Within DD-PBE0 on HSE06 geometries, F on O's site next to a vacancy of O in HfO2 [Pca21] (charge 0, spin 1/2, on the O site with 3 Hf at a mean 2.10 Å and the O site with 4 Hf at a mean 2.18 Å, about C1 symmetry, nucleus: Hf with 7 O at 2.04 to 2.27 Å, 3.49 Å from the atom with the most spin) (remark: the electron may be partly the host's own) is found to have an atomic spin population (Voronoi partitioning) of 0.007 electrons.